Calculations on the reaction O-H* + HfCl4 → O-HfCl3* + HCl at a full inhibitor layer of 1,2,4-triazole (bound by triazole + OH* → C2H2N3* + H2O; 4.2 per nm²) on amorphous HfO2 with 6.7 OH per nm² (1.19 nm² cell) with optB88-vdW//r²SCAN+rVV10 (remark: not checked against measurements; one patch of a glass that a learned potential made) yield a reaction energy (from the separated reactants to the separated products) of 0.91 eV.